Simulation summary

When the intermediate in the aqueous cleavage of the Si-C bond of Si(OH)3-C6H5 (a cluster model of a low-k film, as made or after a plasma) by HF (3 further explicit waters, etchant at 1 mol/L, direct path with no adduct; at this point: with the bond whole) is calculated with ωB97M-V/SMD//B3LYP-D4, the WBI of the Si–C bond to the leaving group is 0.27, the IAO net charge q(Si) of the central atom is 1.91 e and the net atomic charge of the leaving C from IAO population analysis is -0.36 e. We ran ωB97M-V/SMD//B3LYP-D4 on the second transition state in the aqueous cleavage of the Si-C bond of Si(OH)F2-CH3 (a cluster model of a low-k organosilicate) by two HF (3 further explicit waters, etchant at 1 mol/L, its parts already together, associative path; at this point: Si-C breaks and 3 H transfers) and found that its WBI of the Si–C bond to the leaving group is 0.43, its IAO net charge q(Si) of the central atom is 1.95 e and its net atomic charge of the leaving C from IAO population analysis is -0.94 e.